Simulation summary

According to harmonic transition-state theory on r²SCAN+rVV10//rev-vdW-DF2, the reaction Al(N(CH3)2)2(Cp)* → Al(N(CH3)2)(Cp)* + N(CH3)2* on Al-terminated RuAl(100) (remark: the same calculation in rev-vdW-DF2 missed its lab check on barriers; an adsorbate's ring lies on the surface, and has nearly left its metal) has a 200 °C forward rate constant, log10(k/s⁻¹) of 3.5, a 300 °C forward rate constant, log10(k/s⁻¹) of 5.3 and a 400 °C forward rate constant, log10(k/s⁻¹) of 6.5.